First-principles data

| Compound | Symmetry | Theory | Cell volume per atom [A^3/atom] |
|---|---|---|---|
| Ta$_2$Ge (tantalum germanide) | I4/mcm, no. 140 | GGA-PBEsol | 16 |
| intermetallic ZrRhCuIn | F$\bar{4}$3m, no. 216 | GGA-PBEsol | 16 |
| Zn3TlInSe6 | R3 | BEEF-vdW | 28 |
| BaHfS3 | R-3c | GGA-PBEsol | 24 |